* TiP2 in Pnma, no. 62, (101) surface: DFT (r2SCAN) work function 4.4 eV